With AM05, we obtain for L12 PtNi3 (+1% isotropic strain within the (110) plane) a magnetization M of 0.57 μB per atom. As measured, unstrained PtNi3 (Cu3Au type (L1_2), ordered, Pm-3m) has a saturation moment per atom of 0.38 μB (annealed, ordered; extrapolated to 0 K).
With WC, we obtain for Heusler MnFe2Si (ε_biax = +1.6% in the (110) plane, all other strains zero) a magnetization M of 0.75 μB per atom. In experiments on unstrained MnFe2Si (L21, Fm-3m), the saturation moment per atom is 0.44 μB (spontaneous magnetisation at 4.2 or 5 K).
Calculations on MnIr7 (Fm-3m, #225) with r²SCAN (remark: not the ground state) yield a magnetization M of 0.41 μB per atom.
With v2-sregTM, we obtain for tetragonal diiron boride (I4/mcm, #140) (at 16 gigapascals) a magnetization M of 1.29 μB per atom. Experiment gives Fe2B (I4/mcm) at ambient pressure a saturation moment per atom of 1.27 μB (extrapolated to 0 K).